Q: What does r2SCAN give for Co₅Si₂B (No. 140)?
A: The volumetric mass density is 7.56 g cm⁻³, the formation energy ΔEcp relative to the most competing phases is 27 meV atom⁻¹, the E_coh is 5.19 eV/atom and the N(EF) is 0.46 per eV per atom.

Q: What does r²SCAN+rVV10, against HSE06's band edges give for a Hᵢ center in In₄Te₃ (No. 58)?
A: The ΔE_form(H_i, q = +1) at the VBM is 0.94 eV.

Q: What does the study of adsorption in HSE06 (starting from r²SCAN's structures) give for weberite-type La₃TaO₇(1 0 1) surface (No. 63)?
A: The energy of adsorption of OH from the Heyd–Scuseria–Ernzerhof (HSE06) functional is 0.97 eV.

Q: What does r2SCAN give for FeCo₄Al (No. 12)?
A: The K0 is 179 GPa.

Task: estimate the G0W0@r²SCAN result for Ag₂HgGeSe₃S (No. 8).
Answer: theoretical smallest vertical QP gap minus fundamental QP gap (G₀W₀ without e–h interaction) 0.00 eV

Q: What does r2SCAN give for Ga2Al4O9 (P-3c1)?
A: The heat of formation is -2.89 eV/atom.

Task: estimate the r2SCAN result for PdCu2Zn5 (I4/mmm).
Answer: volume 13.2 Å³ per atom

Q: What does HSE06 give for Li2NiOF2 (I4/mmm)?
A: The theoretical bandgap is 4.66 eV.